First-principles data

SiH₃OCH(CH₃)₂* → CH₃CH(CH₃)O* + SiH₃* on TiSi₂(021) (C49, Si-term., a < c < b) | harmonic transition-state theory on optB88-vdW//rev-vdW-DF2 (remark: the same calculation in rev-vdW-DF2 missed its lab check on barriers; DFT didn't follow the whole path) | lg(k_fwd/s⁻¹) at 200 °C: 4.0 | lg(k_fwd/s⁻¹) at 300 °C: 5.4 | lg(k_fwd/s⁻¹) at 400 °C: 6.5 | log10 kb (s⁻¹ per site, unit coverages) at 300 °C: -5.2 | log10 of the probability of reaction per surface impingement from the gas at 300 °C: -6.4
amorphous InGaZnO_x (In/Ga/Zn molar ratio 4/2/3), Ga atom (bonded to 5 O at 1.83 to 2.08 Å), no defects, quench #6 | LAK on r2SCAN geometries (remark: such values missed their lab check; a learned potential made the glass) | C_Q (e²qQ/h) of ⁷¹Ga: -13.5 MHz
first intermediate in the aqueous cleavage of the Ge-S bond of Ge(OH)3-SGeH3 (a cluster model of sulfur-passivated germanium) by HF with H3O⁺, 3 further explicit waters, etchant at 1 mol/L, its parts already together, associative path; at this point: adduct | ωB97M-V/SMD//B3LYP-D4 | Wiberg bond order between the central Ge and the leaving S: 0.95 | q_IAO(central Ge): 1.51 e | IAO-derived partial atomic charge on the S being displaced: -0.45 e | new-bond Ge–F Wiberg index: 0.35
B/P co-doped amorphous silica (3 B and 2 P per 14 Si, Si₂₈B₆P₄O₇₅ supercell), reaction Si-O + H2O → Si-OH + H-O of one molecule with one Si-O bond, molecule alongside, prior to cleavage of one 1.62 Å bond chosen for its low-lying saddle point, between the attacked Si (bonded to 4 O) and the leaving O (bonded to 2 Si, angle at O 133°) | r2SCAN+rVV10 (remark: the glass is a bond-switching model) | Si–O distance (attacked atom to leaving atom): 1.67 angstrom | Si–O distance (attacked atom to the molecule's O): 1.88 angstrom | separation between the incoming molecule's O and the transferred H: 0.98 angstrom | distance between the leaving O and the transferred H: 2.43 angstrom
polar orthorhombic (Pca21) HfO2 with uncompensated vacancies on 3.12% of the O sites, (001) film at 0% biaxial strain, Hf32O62 cell, lowest unconstrained path found for polarization reversal in 32 formula units | r2SCAN+rVV10 (remark: not checked against measurements; a path that begins at a vacancy wasn't tried) | switching barrier Eb: 39.6 meV per formula unit
hydroxylated m-HfO₂(1̄11) with terminal and bridging OH coverages of 2.3 and 2.3 nm⁻², Cl atom (bonded to Mo, and to Hf of the surface) of intact adsorbed MoO2Cl2, adsorbed at an areal density of 0.76/nm² | PBEsol ΔSCF on r2SCAN+rVV10 geometries (remark: its lab check passed, but had no case like this) | Cl 2p3/2 BE (vs. E_vac of the adsorbate-free surface, one-point calibration to experiment): 203.75 eV
intermediate species in Ge–Si bond rupture through attack of OH⁻ on GeH(SiH₃)₂-SiH₃ (a molecular model of SiGe) in aqueous medium, 3 further explicit waters, etchant at 1 mol/L, direct path with no adduct; at this point: with the bond broken and a new group on the center | B3LYP-D4/C-PCM | Ge(central)–Si(leaving) bond length: 4.137 angstrom | Ge-O bond length (entering group): 1.844 angstrom | new bond–leaving group bond angle: 50 deg
Al3Sc in Pm-3m, free-standing 0.46 nm diameter [100] nanowire, 4 atoms per repeat, as Al3Sc | PBEsol on rescaled r2SCAN geometries (remark: this method missed its lab check on elements' work functions) | work function: 3.66 eV
fluorine-passivated wurtzite ZnO(101̄0) with 11.9 fluorine atoms per nm², ligand transfer F* + AlCl(CH3)2 → CH3* + AlFCl(CH3), which hands CH3 to a top Zn atom (originally bonded to 4 F and 1 O), surface area of 1.34 nm² per cell | transition-state theory on HSE06-D3(BJ)//r2SCAN+rVV10 (remark: r2SCAN+rVV10 missed its lab check on barriers; a higher saddle may lie on the way; a lower path may exist; the products lie above the transition state; the surface is metastable, as it has a lower form) | base-10 logarithm of the forward rate constant in s⁻¹ at 150 °C, with the adsorbed state as the initial state: -1.1 | base-10 logarithm of the forward rate constant in s⁻¹ at 250 °C, with the adsorbed state as the initial state: 1.6 | base-10 logarithm of the forward rate constant in s⁻¹ at 350 °C, with the adsorbed state as the initial state: 3.3
Cu in Fm3̄m, adsorbed atomic Se on the (111) surface, unreconstructed stepped (332) surface, 11.7 Å wide terraces, close-packed B steps with triangular microfacets, Se adsorbed in hcp hollows at the terrace center every 7.6 Å parallel to the step, each bound to 3 terrace Cu | r2SCAN+rVV10 on rescaled PBEsol geometries (remark: not checked against measurements) | relative energy ΔE with respect to the most favorable terrace site: 0.01 eV
anatase TiO2 with 1 Mg for Ti and 2 interstitial H in 16 formula units, lowest arrangement found, stress-free, space group P1 | r2SCAN+rVV10 (remark: not checked against measurements) | mean titanium–ligand distance: 1.944 angstrom | Ti effective coordination number: 5.9 | mean magnesium–ligand distance: 2.015 angstrom | Mg effective coordination number: 5.9 | mean hydrogen–ligand distance: 0.977 angstrom | H effective coordination number: 1
antisite nickel on the aluminum sublattice of NiAl at 4.2 Å depth from the Al/Ni-terminated (110) surface | rev-vdW-DF2 | h_Ni above the clean-surface top atomic plane: -4.20 angstrom | distance of Ni from the ideal lattice position: 0.03 angstrom | d(Ni–nearest Ni): 2.51 angstrom | d_min(Ni–Al): 2.78 angstrom | Bader charge on Ni: -0.23 e | maximum host-atom displacement: 0.09 angstrom
surface reaction (CH₃)₃CNH₂(a) → (CH₃)₃CNH(a) + H(a) on the N termination of ε-TaN(101̄1) | RPBE//rev-vdW-DF2 | activation barrier relative to the adsorbed reactant: 0.87 eV | transition-state level on the energy profile, with the gas-phase reactant as zero: -0.18 eV
α-quartz SiO₂, sulfur substitutional on oxygen (S_{O}), charge 0, atom: O with 2 Si at 1.61 to 1.63 Å, 3.1 Å from the defect | r²SCAN | O Bader charge q (ground state): -1.61 e | defect-induced change in the Bader charge on oxygen: 0.01 e
the reaction Mo(PhMe)2* → Mo(PhMe)* + PhMe* on Mo(110) | rev-vdW-DF2 (remark: this method puts whole depositions too far uphill) | reaction energy for separately adsorbed reactants and products: -3.32 eV
Si(001)-(2×1)-Cl surface, reaction Si2H6(g) + Cl* → SiH3* + SiH3Cl(g) (exchange with a surface group; the two bonds swap partners) at a surface Si atom, A = 2.36 nm² per surface cell | ωB97M-V//r2SCAN+rVV10 with a CCSD(T) cluster correction (remark: not checked against measurements) | Ea from the adsorbed state: 2.51 eV | transition-state energy relative to the separated reactants: 2.26 eV | Eb,rev referenced to the adsorbed products: 2.67 eV